First-principles data

1. orthorhombic NiGe: r2SCAN-L net moment 0.00 μB/atom
2. FeRuIrGe (F$\bar{4}$3m, #216): r²SCAN net moment 1.15 μB/atom
3. TaIrGe (Pnma, #62): r²SCAN net moment 0.00 μB/atom
4. CsHf2N3 (Cmc21): r²SCAN net moment 0.00 μB/atom
5. AlSbO$_4$ (P$\bar{4}$2$_1$m, #113): r²SCAN net moment 0.00 μB/atom
6. NaYP2S6 (C2): r2SCAN+rVV10 net moment 0.00 μB/atom
7. In$_2$Al$_5$N$_4$ (P3m1, #156): r²SCAN net moment 0.00 μB/atom
8. P$_3$N$_3$F$_6$ (Pnma, #62): r2SCAN+rVV10 net moment 0.00 μB/atom